Computed values

When Al6Re (space group Cmcm) (0.2 at.% excess Al) is calculated with RPBE + dilute-defect thermodynamics (remark: the same calculation in r2SCAN missed its lab check on diffusion in compounds; a lower path may exist), the apparent activation energy for diffusion parallel to c by the Re interstitial mechanism at 300 °C, formation and migration energies combined is 5.38 eV.